Computed values

Q: What does HISS+SOC give for tetragonal CsRbH2Cl4(100) surface (space group I422) (film thickness 7.2 Å) (remark: doubtful: it includes the strain energy of another functional's geometry)?
A: The surface energy is 0.05 J/m2.

Task: estimate the PET-OMat-S (machine-learned potential) result for rhombohedral MgCo4Ga3(11-20) surface (space group R-3m) (film thickness 4.0 Å).
Answer: surface energy 1.42 J/m2

Task: estimate the hybrid DFT (HSE06) result for hexagonal CaMg3Cu3(0001) surface (space group P63/m) (film thickness 10.6 Å) (remark: doubtful: it includes the strain energy of another functional's geometry).
Answer: surface energy 0.84 J/m2

Q: What does DFT-PBEsol give for cubic TiRuCoAl(110) surface (space group F-43m) (film thickness 6.3 Å)?
A: The surface energy is 2.72 J/m2.

Q: What does DFT-PBEsol give for tetragonal Ta4Cr(100) surface (space group I4/m) (film thickness 10.8 Å)?
A: The surface energy is 3.06 J/m2.

Q: What does DFT-PBEsol give for tetragonal cadmium monosulfide(110) surface (space group P42/mnm) (film thickness 12.5 Å)?
A: The surface energy is 1.14 J/m2.

Task: estimate the PET-MAD-S 1.6 (machine-learned potential) result for rhombohedral CsPtF6(11-20) surface (space group R-3m) (film thickness 12.0 Å).
Answer: surface energy 0.12 J/m2

Task: estimate the DFT-PBEsol result for Heusler TiPd2In(110) surface (film thickness 4.5 Å).
Answer: surface energy 1.41 J/m2